crystal & method & remark & activation barrier from the adsorbed reactant [eV] \\
\hline
the reaction cyclo[CH2CH2CH2CH2CH2CH]* → cyclo[CH2CH2CH2CH2CHCH]* + H* on Ru(10-11) & r2SCAN+rVV10//rev-vdW-DF2 & the same calculation in rev-vdW-DF2 missed its lab check & 0.30 \\
bond scission of adsorbed CH$_3$ that gives CH$_2$* and H* on molybdenum (321) & rev-vdW-DF2 & this method missed its lab check & 0.70 \\
CH$_2$CCH* fragmentation step giving CH$_2$C* + CH* on an Ir(111) slab & RPBE//rev-vdW-DF2 & - & 0.81 \\
elementary step CH$_3$C(C)O* + * → CH$_3$CO* + C* on Rh(111) & rev-vdW-DF2 & this method missed its lab check & 0.60 \\